Simulation summary

a free-standing (111) film of 5 cation layers cut from cubic (fluorite, Fm-3m) CeO2, with 5 H2O taken up on each face per 51 Å² cell; r2SCAN+rVV10 (remark: not checked against measurements); diagonal component of the surface stress tensor along the 7.67 Å cell edge (tension positive): 0.41 N/m; diagonal component of the surface stress tensor perpendicular to the 7.67 Å lattice vector (tension taken as positive): 0.58 N/m; absolute in-plane shear surface stress parallel to the 7.67 Å cell edge: 0.16 N/m